PBEsol predicts that Hf3VO8 (C2/m) has an average Hf-site bond length (6 nearest neighbors) of 2.069 Å.